DFT results

* ScRu$_4$Sn$_3$ (I4/mmm), (100) surface plane, 6.7 Å film: hybrid DFT (HSE06) computed band gap 0.0 eV
* LaNb$_2$Al$_4$ (I4/mmm), neutral missing niobium atom, 28-atom cell, from the pure elements: DFT (r2SCAN) defect formation energy 2.4 eV
* KScS$_2$ (R-3m), arsenic incorporated on the sulfur sublattice, 1 in 14: hybrid DFT (HSE06) (remark: doubtful: it includes the strain energy of another functional's geometry) energy of substitution 3.4 eV
* Ca$_2$Pd$_6$Ga (C2/m), (001) surface plane, 17.6 Å film: r2SCAN+D3(BJ)-ATM N(E) within ~0.2 eV of E$_F$ 0.351 states/eV per atom